| crystal | symmetry | system | theory | remark | result |
|---|---|---|---|---|---|
| MnBiSe2I | C2/m | point defect Si_Bi, 16.7% Si substitution | r2SCAN+rVV10 | not the ground state | net spin moment of the cell 29 μB; largest spin moment on one atom 4.580 μB |
| Li5CuO4 | C2/m | point defect Ag_Cu, 1/7 substitution | r2SCAN | - | substitution energy 1.29 eV |